MgHg3S3Te (Pmn2_1) | PBEsol | cell volume per atom 26.7 Å³ per atom
LiScNiSn (F-43m) | HSE06 (remark: doubtful) | CBM effective mass 0.65 mₑ
ZrNb3Pd4Ga4 (Cm) | PBEsol | cell volume per atom 15.5 Å³ per atom
Y2CoNiIn4 (Amm2) | r²SCAN | calculated electronic band gap 0.00 eV
Sc3AlPb (Pm-3m) | PBEsol | ν_VRH 0.244 | polycrystalline longitudinal elastic wave velocity v_l 4.383 km s⁻¹ | shear sound speed (polycrystalline) 2.551 km s⁻¹ | θ_D from the mean sound velocity 284.9 K
Cs2SCl6 (Fm-3m) | PET-OMAD-S (machine-learned potential) | cell volume per atom 29.2 Å³ per atom
ZrTiSi (P-62m) | r2SCAN-L | cell volume per atom 17.5 Å³ per atom
ceria (CeO2) (Fm-3m), +4.5% shear strain between [001] and [110] | HSE06+BSE (remark: doubtful) | ground-state direct-exciton binding energy 0.435 eV | optical gap (lowest bright exciton) 3.174 eV | 589 nm refractive index with excitonic contributions included 2.721 [experimental value: unstrained CeO2 (cubic, Fm-3m): refractive index 2.2 (at 5000 nm)]
NiCuZnAl (F-43m), on the lattice of PdCuZnAl | PBEsol | calculated electronic band gap 0.00 eV
Cs6B2AsP3 (P1) | PBEsol (remark: doubtful: two programs disagree under PBEsol) | CBM effective mass 0.63 mₑ
NbW7 (P4/mmm) | r²SCAN (remark: doubtful) | density of states within about 0.2 eV of the Fermi energy 0.338 states/eV per atom
rock-salt HfC (Fm-3m) | PBEsol | highest zone-center phonon frequency of the computed cell 586.9 cm-1 | ν_VRH 0.199 | polycrystalline longitudinal elastic wave velocity v_l 6.290 km s⁻¹ | shear sound speed (polycrystalline) 3.856 km s⁻¹ | θ_D from the mean sound velocity 550.4 K [experimental value: Poisson's ratio 0.17 (298 K), Debye temperature 549 K (calorimetric, per gram-atom basis, average or preferred value, low-temperature heat capacity)]